compound; space group; method; remark; mixing energy relative to ZrSHCl and ZrSeHCl in the R3m structure [meV/atom]
Zr3SeS2H3Cl3; Cm; DFT-LDA; doubtful: it includes the strain energy of another functional's geometry; 0.472